Calculated properties

| Formula | Symmetry | Functional | Remark | Enthalpy of mixing ΔH_mix from the P4/mmm end members VPt and TaPt [meV atom⁻¹] |
|---|---|---|---|---|
| Pt4V3Ta | I4/mmm, #139 | LDA | doubtful: it includes the strain energy of another functional's geometry | 9.712 |